First-principles data

Formula	Case	Method	Remark	Electric quadrupole coupling constant C_Q of the O-17 nucleus [MHz]
InGaZnO4 in a low-density amorphous state at 5.24 g/cm³	O atom (bonded to 3 Zn; 2.94 Å from the defect) at an O vacancy holding one H (charge -1; as H on metal; the missing O was bonded to 1 In, 1 Ga and 1 Zn; nearest metals Ga at 1.8 Å, Zn at 2.1 Å, In at 2.3 Å, Zn at 2.9 Å and Zn at 3.2 Å)	HSE06 on r2SCAN geometries	such values missed their lab check; a learned potential made the glass; it may ionize in a larger cell; metals trap two of the electrons, and in HSE06 such forms are almost never as stable as charge +1	4.01